DFT results

Experiment gives Ta4AlC3 (P63/mmc) a bulk modulus of 261 GPa (high-pressure X-ray diffraction). Calculations on Ta4AlC3 MAX phase with HSEsol yield a compression modulus of 267 GPa.